HSE06 on r²SCAN geometries run on amorphous phase of In-Ga-Zn-O with 4:1:1 cation stoichiometry, O atom (bonded to 3 In and 1 Zn; 3.15 Å from the defect) at an O vacancy (charge +2; the missing O was bonded to 4 In; nearest metals In at 2.3 Å, In at 2.3 Å, In at 2.5 Å, In at 2.6 Å and Ga at 3.7 Å) (remark: such values missed their lab check; a learned potential made the glass) finished: quadrupole coupling C_Q of ¹⁷O = 2.86 MHz
transition-state theory on r²SCAN+rVV10 run on a-SiO₂ (4.1 OH/nm²), reaction O-[C5H13O2Si]* + MoF6 → O-MoF5* + [C5H13O2Si]F at a full inhibitor layer of trimethoxy(propyl)silane (bound by Si(nPr)(OMe)3 + H* → SiC5H13O2* + CH4O; 2.8 per nm²), lateral cell area 1.45 nm², under 10 Pa of gas (remark: not checked against measurements; an unconfirmed saddle; one patch of a glass that a learned potential made; the slab has a lower form; with estimated vibrations) finished: log10 of the net rate per site in s⁻¹, ignoring competing reactions (250 °C) = -9.8, log10 of the net rate per site in s⁻¹, ignoring competing reactions (400 °C) = -7.4, log10 of the net rate per site in s⁻¹, ignoring competing reactions (550 °C) = -5.9
r²SCAN+rVV10 on rescaled rev-vdW-DF2 geometries run on P in place of one Si atom 0.3 Å below the Si-terminated C49-TiSi2(021) surface, axes a < c < b (remark: the same calculation in rev-vdW-DF2 missed its lab check on pure metals; the real surface would probably be partly covered by its own adatoms) finished: substitution energy (P taken from gaseous PH3 minus 3/2 H2, Si returned to solid Si) = -1.17 eV, segregation energy (from the like site 5.1 Å deep, negative if this site is favored) = -0.89 eV
r²SCAN ΔSCF on r²SCAN+rVV10 geometries run on a-Si₃N₄ surface at coverages of 4.3 nm⁻² for NH₂ and 4.3 nm⁻² for NH, C atom (bonded to 3 H and Al; one of 2 alike) of intact adsorbed AlMe2(OiPr), θ = 0.86 nm⁻² (remark: its lab check passed, but had no case like this; one small patch, and a learned potential made the glass; the surface is metastable, as it has a lower form) finished: core-level C 1s binding energy (from the vacuum level of the adsorbate-free surface, calibrated to one measured line) = 287.43 eV
r²SCAN-D4//ωB97X-D3(BJ) run on gaseous ZnH(hmds), name: (bis(trimethylsilyl)amido)hydridozinc (remark: not checked against measurements) finished: vertical ionization energy = 8.09 eV, adiabatic ionization energy = 7.80 eV
optB88-vdW//rev-vdW-DF2 run on the reaction SiClI* → SiCl* + I* on Si-terminated Mo3Si(110) (remark: not checked against measurements) finished: reaction energy (each species adsorbed separately) = -0.10 eV
RPBE//rev-vdW-DF2 run on reaction SiH2OCH(CH2N(CH3)2)(CH3)* → SiHOCH(CH2N(CH3)2)(CH3)* + H* on Ni/Si-terminated NiSi(010) (axes b < a < c) (remark: further bonds break past the saddle) finished: activation barrier from the adsorbed reactant = 0.21 eV
ωB97M-V//ωB97X-D3(BJ) run on the gas-phase ion-pair formation e⁻ + CuF(dmap) → CuF⁻ + dmap⁺ (rearranged) + e⁻, dmap: 1-dimethylamino-2-propoxo (remark: not checked against measurements) finished: thermochemical threshold energy at 0 K = 6.97 eV
r²SCAN+rVV10 run on T-phase (P42/nmc) Hf₀.₅Zr₀.₅O₂ (112) film with 8 layers of metal ions and vacuum on both sides, indices based on a 3.6 × 3.6 × 5.2 Å unit cell, layered Hf/Zr ordering, 3 adsorbed H₂O per face, 37 Å² surface cell (remark: not checked against measurements; it may have no barrier to the lower form; some molecules are loosely bound and turn easily; sensitive to the arrangement of H; only metastable) finished: magnitude of the difference between its faces' vacuum levels = 0.01 eV
r²SCAN on HSE06 geometries run on theta-Al₂O₃, point defect v_O, charge -1, spin 1/2, on the O site with 3 Al at a mean 1.79 Å, about Cs symmetry, nucleus: O with 3 Al at 1.81 to 1.86 Å, 4.18 Å from the atom with the most spin, mean of 2 alike finished: quadrupole coupling eQVzz/h of ¹⁷O = 2.36 MHz, net spin on the atom (in its Voronoi cell) = 0.030 electrons
a collision-limit estimate on ωB97M(2)//PBE0-D3(BJ) run on the gas-phase reaction [CuEt]2 → 2 CuEt (remark: not checked against measurements; the dimer is a loose pair) finished: log10 of an upper bound on the high-pressure rate constant in s⁻¹ (200 °C) = 3.5, log10 of an upper bound on the high-pressure rate constant in s⁻¹ (300 °C) = 6.2, log10 of an upper bound on the high-pressure rate constant in s⁻¹ (400 °C) = 8.1
PBEsol ΔSCF on r²SCAN+rVV10 geometries run on bare Ru(0001), surface Ru atom (bonded to 9 Ru, and to Al and C of the adsorbate; 0.1 Å above the adsorbate-free surface's top heavy atom; one of 2 alike) beside intact adsorbed AlMe2(OiPr), coverage 0.99 per nm² (remark: its lab check passed, but had no case like this; at best metastable, as a reacted form is lower) finished: core-level Ru 3d5/2 binding energy (from the Fermi level, calibrated to one measured line) = 279.72 eV, core-level Ru 3d5/2 binding-energy shift (relative to the substrate's own line) = -0.27 eV
B3LYP-D4/C-PCM with no outer waters run on [SbF(OH)₅]- in aqueous media, singlet with an octahedral ligand arrangement finished: highest harmonic wavenumber = 3775 cm-1
DFT-r2SCAN run on Al2Ti in Cmmm, interstitial Cl, with the a axis shorter than b (remark: not checked against measurements; a host atom left its site as it relaxed) finished: formation energy relative to that of Cl's most stable site (extreme Al-rich limit, where a native defect costs no energy) = 2.52 eV, formation energy relative to that of Cl's most stable site (extreme Ti-rich limit, where a native defect costs no energy) = 1.55 eV, formation energy relative to that of Cl's most stable site (chemical potentials midway between their two extremes) = 1.75 eV
optB88-vdW//rev-vdW-DF2 run on Al(CH₃)₃(a) → Al(CH₃)₂(a) + CH₃(a), IrAl(110), Al/Ir termination (remark: this method puts whole depositions too far uphill; a bond is so stretched that an adsorbate may be little more than its pieces) finished: reaction energy (each species adsorbed separately) = -0.17 eV
DFT-HSE06 run on tetragonal SrTiO3 in I4/mcm, Al on Ti's site, charge 0, spin 1/2, about C1 symmetry, nucleus: O with 1 Al at 1.90 Å, 1 Ti at 1.96 Å and 4 Sr at 2.75 to 2.78 Å, 2.61 Å from the atom with the most spin (remark: this charge is never the stable one; some of the distortion may be the host's own) finished: isotropic ¹⁷O hyperfine coupling a = -14.0 MHz, axial ¹⁷O hyperfine coupling b (A∥ = a + 2b) = -16.4 MHz, net spin on the atom (in its Voronoi cell) = 0.096 electrons, net s spin on the atom (in its PAW sphere) = 0.003 electrons, net p spin on the atom (in its PAW sphere) = 0.086 electrons